r2SCAN+rVV10 gives the (10-1) surface plane of tungsten chloride WCl4 in C2/m a surface energy per unit area of 0.2 J/m^2. r2SCAN gives the (112) surface plane of YNb2Al4 intermetallic in I4/mmm a work function of 3.9 eV. r2SCAN gives sigma-Ta2Al in P4_2/mnm a magnetic moment of 0.0 μ_B/atom. r2SCAN predicts that the strontium molybdenum nitride Sr5Mo2N7 in P-1 has a ΔHf of -1.1 eV per atom. r2SCAN predicts that AlAsO4 in P3121 has a G of 27 GPa and an E of 65 GPa. r2SCAN gives the (101) surface plane of gadolinium telluride Gd5Te7 in C2/m a work function of 4.1 eV. r2SCAN predicts that SrZnAsF in P4/nmm has a G of 34 GPa and an E of 87 GPa. r2SCAN+U, Reuss's bound at 300 K predicts that the sodium nickel oxide Na4NiO4 in P-1 has a Reuss bound on the bulk modulus at T = 300 K calculated with r²SCAN+U of 52.2 GPa. r2SCAN+U predicts that Fe3CrV4O16 in P2/m has a cell volume per atom of 12 Å³/atom. r2SCAN predicts that YZrSn intermetallic in I4/mmm has a signed spin polarisation of the current (majority +, minority −) of 40 %, a minimum plasma energy ħω_p over all directions of 2.37 eV, an ωp (maximum over directions) of 3.01 eV, a resistivity × mean free path (ρλ) of 25.4 10⁻¹⁶ Ω m², a resistivity × electron MFP, best axis of 21.8 10⁻¹⁶ Ω m² and a ρλ along the worst axis of 38.4 10⁻¹⁶ Ω m². r2SCAN+DMFT at 600 K with a fixed double counting, paramagnetic, from the conductivity under 0.5 eV gives FeCoGa intermetallic in P-3m1 a DMFT plasma energy from the partial conductivity sum rule with a cutoff of 0.5 eV of 3.60 eV. r2SCAN gives Ag2ZnSiTeSe3 in Cm a ρ of 5.49 g/cm^3, a formation energy with respect to competing phases of 80 meV per atom and a cohesive energy per atom of 3.08 eV per atom. r2SCAN+rVV10 gives Al4SiC4 in P6_3mc a κL along a at 300 K (BTE, r2SCAN) of 33.59 W m-1 K-1, a component of the lattice thermal conductivity tensor along b at 300 K (DFT-r2SCAN, BTE) of 33.59 W m-1 K-1, a lattice thermal conductivity along the c axis at 300 K (BTE, r2SCAN) of 20.79 W m-1 K-1, a r2SCAN BTE mean free path Λ50 at 50% thermal conductivity accumulation at 300 K of 48.7 nm, an isotropic average of the lattice thermal conductivity tensor at 300 K without isotopic disorder (phonon Boltzmann equation, r2SCAN meta-GGA) of 29.57 W m-1 K-1 and a relative weight of four-phonon processes in the scattering of heat-conducting phonons at 300 K (r2SCAN Boltzmann transport) of 3.3 %. HSE06 predicts that Al4CON2 in Pmn21 has a calculated band-gap energy of 4.6 eV. r2SCAN gives the (40-1) surface plane of silver manganese indium telluride AgMnInTe3 in Cm (remark: may be polar) a surface energy per unit area of 0.4 J/m^2. vdW-DF-cx gives 1T-RhTe2 a magnetic moment of 0.0 μ_B/atom. r2SCAN predicts that Ca4MnO5 in I4/m has a magnetic moment of 0.0 μ_B/atom. r2SCAN+rVV10 gives the (110) surface plane of cesium rubidium oxide Cs2Rb2O in Pbam a work function of 2.2 eV. the Boltzmann equation for a metal (r2SCAN, scaled by Ziman's formula, with PBEsol's spin-orbit correction) gives LaPtGa3 intermetallic in I4mm a phonon contribution to the resistivity at 77 K from Ziman's formula with the r2SCAN functional and any spin-orbit coupling (SOC) correction of 5.43 μΩ-cm. isotropic Eliashberg theory in r2SCAN gives Sc6BeTe2 in P-62m a Tc (iso. Eliashberg, r2SCAN) of 1.6 K. r2SCAN gives the sodium indium aluminum telluride Na2InAlTe4 in I-4 a G of 7 GPa and an E of 19 GPa. r2SCAN predicts that the (102) surface of UAl in Pmma has a work function of 3.8 eV. Meep, on r2SCAN+rVV10 predicts that MgZrBi intermetallic in P4/nmm has a contrast of the reticle's dense line/space pattern of 91.8 % and a mask-induced best-focus difference between two pitches of 12.9 nm. r2SCAN+rVV10 gives the (10-10) surface plane of wurtzite BeO an IP of 7.4 eV. r2SCAN, with independent particles predicts that Ba2MoO4 in I4/mmm has a k_film(193 nm) of 0.74 and a 193 nm refractive index (RI) of the film of 2.28. r2SCAN+rVV10 predicts that Sr2SnBi2 intermetallic in Immm has a magnetic moment of 0.0 μ_B/atom. r2SCAN+rVV10 gives CdGaON in Pca2_1 a cell volume per atom of 13 Å³/atom. Boltzmann equation in r2SCAN gives BiSbO5 in P2_12_12_1 a Wigner coherence term as a fraction of the total lattice thermal conductivity at 300 K (r2SCAN, Boltzmann transport) of 10.64 %, a ratio of κL in the most conductive direction to that in the least conductive at 300 K (Boltzmann transport, r²SCAN) of 1.23, a κ_lat along the lowest-conductivity axis (T = 300 K, BTE, r²SCAN) of 2.10 W m-1 K-1, an average relative linewidth ⟨Γ/ω⟩ at 300 K from the r2SCAN phonon Boltzmann equation of 2.29 % and a directionally averaged lattice contribution to the thermal conductivity at 300 K (DFT, r2SCAN) of 2.3 W m-1 K-1. r2SCAN's bands fitted to HSE06's (with spin-orbit coupling) gives Cd4Te2SeS in I-42m a HSE06 band gap of the underlying bands, including spin–orbit coupling of 1.16 eV. HSE06 predicts that the magnesium hafnium nitride MgHfN2 in I4_1/amd has a calculated minimum direct band gap of 1.76 eV. PBEsol predicts that Tm4BS3 in R-3m has a ρ of 8.57 g/cm^3, a formation energy with respect to competing phases of 121 meV per atom and a total density of states (TDOS) at EF of 0.54 per eV per atom. Boltzmann equation in r2SCAN predicts that the barium manganese phosphide BaMn2P2 in I4/mmm (remark: without scattering by spins) has a ratio of κL in the most conductive direction to that in the least conductive at 300 K (Boltzmann transport, r²SCAN) of 1.96, a κ_lat along the lowest-conductivity axis (T = 300 K, BTE, r²SCAN) of 3.47 W m-1 K-1 and a directionally averaged lattice contribution to the thermal conductivity at 300 K (DFT, r2SCAN) of 5.7 W m-1 K-1.